Computed values

Task: estimate the PBEsol+D3(BJ) result for N substituting for O in Cu2O (Pn-3m) (1 in 8) (remark: doubtful: it includes the strain energy of another functional's geometry).
Answer: substitution energy E_sub 2.2 eV